Calculated properties

## monoclinic HfO2 (No. 14), Rh_Hf, charge 0, spin 1/2, about C1 symmetry, nucleus: Hf with 7 O at 2.04 to 2.25 Å, 3.85 Å from the atom with the most spin
PBEsol on HSE06 geometries results
remark: hardly checked against measurements for such a metal; the isotropic part lacks core polarization
isotropic ¹⁷⁷Hf hyperfine coupling a: 4.40 MHz
axial ¹⁷⁷Hf hyperfine coupling b (A∥ = a + 2b): 1.29 MHz

## ordered Hf0.5Zr0.5O2 (No. 7), H_i-W_Hf, polar orthorhombic phase, Hf and Zr in alternate (001) planes, charge -2, spin 1/2, about C1 symmetry, nucleus: Hf with 7 O at 2.03 to 2.31 Å, 3.83 Å from the atom with the most spin
hybrid DFT (HSE06) results
remark: hardly checked against measurements for such a metal; the isotropic part lacks core polarization
isotropic ¹⁷⁷Hf hyperfine coupling a: 2.75 MHz
axial ¹⁷⁷Hf hyperfine coupling b (A∥ = a + 2b): 0.13 MHz

## HfSiO4 (No. 141), N_O-Al_Si, charge +3, spin 1/2, about C1 symmetry, nucleus: Hf with 8 O at 2.07 to 2.64 Å, 3.44 Å from the atom with the most spin
DD-PBE0 on HSE06 geometries results
remark: the isotropic part lacks core polarization
isotropic ¹⁷⁷Hf hyperfine coupling a: 5.17 MHz
axial ¹⁷⁷Hf hyperfine coupling b (A∥ = a + 2b): 1.32 MHz